First-principles data

P at the Te position in niobium telluride Nb3Te2 [I4/mmm] (1 in every 10 substituted) was studied in BEEF-vdW, where its average DOS within approximately ±0.4 eV of the Fermi level equals 0.590 states/eV per atom.

Re at the Mo position in TaMoNiAl intermetallic [F-43m] (12.5% Re substitution) was studied in HISS, where its average DOS within approximately ±0.4 eV of the Fermi level equals 0.216 states/eV per atom.

Neutral interstitial N in hafnium zirconium molybdenum nitride HfZr2MoN4 [P3m1] (32 atoms/cell) was studied in DFT (PBEsol), where its average DOS within approximately ±0.4 eV of the Fermi level equals 0.372 states/eV per atom.

Within AM05, Ti6PdAu intermetallic [Pm-3] is found to have an average DOS within approximately ±0.4 eV of the Fermi level of 1.258 states/eV per atom.